Computed values

rev-vdW-DF2//r2SCAN+rVV10 predicts that the etch step (*Si)2SiF2 + HCl(g) → (*Si)SiClF2 + *SiH (HCl breaking the Si-Si back bond; once the site has reacted with 1 F2) on F/Si(111) at a coverage of one F on every top-layer Si atom (1.15 nm² surface cell) (remark: r2SCAN+rVV10 missed its lab check on barriers; an adsorbed atom starts beneath the surface) has an intrinsic activation barrier (referenced to the adsorbed reactants) of 1.37 eV, a ΔE‡ measured from the separated reactants of 1.23 eV and a largest energy rise from any state to a later one on the reaction profile (overall barrier) of 1.37 eV.
HSE06-D3(BJ)//r2SCAN+rVV10 with a CCSD(T) cluster correction predicts that the etch step (*O)2Si(CH3)2 + H2O(g) → (*O)Si(CH3)2(OH) + *OH (H2O breaking the Si-O back bond) on non-crystalline SiO₂ carrying 4.1 Si-CH₃ moieties per nm² (reacting Si: initial d(Si-O) = 1.64, 1.65 Å, d(Si-C) = 1.84, 1.85 Å, 1.64 Å bond broken, 1.45 nm² supercell) (remark: r2SCAN+rVV10 missed its lab check on barriers; a higher saddle may lie on the way; may include the release of crowding strain; one patch of a glass that a learned potential made; one site of one small amorphous model) has an intrinsic activation barrier (referenced to the adsorbed reactants) of 1.69 eV, a ΔE‡ measured from the separated reactants of 1.30 eV and an energy barrier for the reverse reaction of 1.58 eV.
HSE06-D3(BJ)//r2SCAN+rVV10 predicts that the reaction SiH2Cl* → SiH* + HCl(g) (elimination from an adsorbed fragment; the group's Cl leaves with one of its own H atoms) at two bonded surface atoms (Ge-SiH2Cl and Ge-H) on otherwise H-terminated Si(110) (1.25 nm² surface cell) (remark: not checked against measurements) has an E_act of 2.76 eV, a reverse reaction barrier relative to the adsorbed product state of 0.16 eV and an energetic span δE, max(Ej − Ei) with state j after state i, desorption included of 2.91 eV.
optB88-vdW//r2SCAN+rVV10 predicts that the reaction benzotriazole → C6H5N3* (with its ring open) on clean TiN(100) surface (1.16 nm² supercell) (remark: r2SCAN+rVV10 missed its lab check on barriers) has a ΔE‡ (from the adsorbed state) of 0.21 eV and a transition-state energy referenced to the reactants at infinite separation of -1.32 eV.
r2SCAN+rVV10 gives the ligand transfer O* + CCl4 → O-CCl3* + Cl*, which hands Cl to a top Hf atom (originally bonded to 5 O) on clean a-HfO₂ (1.19 nm² surface cell) (remark: not checked against measurements; a lower path may exist; one patch of a glass that a learned potential made) a ΔE‡ relative to the adsorbed state of 0.64 eV, an energy of the TS referenced to the separated reactants of -0.27 eV, an energy barrier for the back reaction of 1.82 eV and an effective activation energy Ea,eff (largest uphill climb from any state to a later one) of 0.64 eV.
r2SCAN+rVV10 gives the reaction O-H* + HfCp(NMe2)3 → O-Hf(NMe2)3* + CpH (HfCp(NMe2)3 = (cyclopentadienyl)tris(dimethylamido)hafnium) on OH- and NH-terminated β-Si₃N₄(0001) (6.0 OH/nm², 6.0 NH/nm²) (1.50 nm² supercell) (remark: this method missed its lab check on barriers; an approximate top, which may be no true saddle; the slab has a lower form) a ΔE‡ (from the adsorbed state) of 1.09 eV and a transition-state energy referenced to the reactants at infinite separation of 0.34 eV.
r2SCAN+rVV10 gives the reaction H* + H* → H2(g) (recombinative desorption) at the two atoms of one dimer (Si-H and Si-H) on H-covered Si(001)-2×1, with one C atom in the nearest like top site that isn't bonded to the site (2.36 nm² cell) (remark: this method missed its lab check on barriers) an E_act of 2.66 eV and a reverse reaction barrier relative to the adsorbed product state of 0.50 eV.
rev-vdW-DF2//r2SCAN+rVV10 gives the reaction SiMe3(OMe) → SiMe3* + OMe* (SiMe3(OMe) = methoxytrimethylsilane) on a-Al₂O₃ slab with 7.2 surface OH per nm² (1.11 nm² supercell) (remark: r2SCAN+rVV10 missed its lab check on barriers; one patch of a glass that a learned potential made; the slab has a lower form) a ΔE‡ (from the adsorbed state) of 1.14 eV and a transition-state energy referenced to the reactants at infinite separation of 0.09 eV.
r2SCAN+rVV10 gives the etch step Cl2(g) → 2 Cl (each on 3 W) (Cl2 breaking its Cl-Cl bond) on clean W(110) slab (1.13 nm² surface cell) (remark: not checked against measurements; no saddle was found) an Ea from the initial state of the path of 0.00 eV.
rev-vdW-DF2//r2SCAN+rVV10 gives the reaction N-H* + SiCl4 → N-SiCl3* + HCl on a-Si₂N₂O with NH₂, OH and NH surface densities of 1.7, 3.4 and 3.4 nm⁻² (1.18 nm² supercell) (remark: r2SCAN+rVV10 missed its lab check on barriers; its edge-sharing tetrahedra may be unusually reactive; one patch of a glass that a learned potential made; the slab has a lower form) a ΔE‡ (from the adsorbed state) of 0.49 eV and a transition-state energy referenced to the reactants at infinite separation of 0.11 eV.
RPBE//r2SCAN+rVV10 predicts that the etch step NF3(g) → F (on 1 Ge) + NF2 (near the surface, with no covalent bond to it) (NF3 breaking its N-F bond) on bare Ge(111), with adatoms and rest atoms (2×2) (1.66 nm² surface cell) (remark: not checked against measurements; the path was followed in a higher electronic state) has a ΔE‡ relative to the adsorbed state of 0.18 eV, an energy of the TS referenced to the separated reactants of 0.32 eV, an energy barrier for the back reaction of 1.73 eV and an effective activation energy Ea,eff (largest uphill climb from any state to a later one) of 0.32 eV.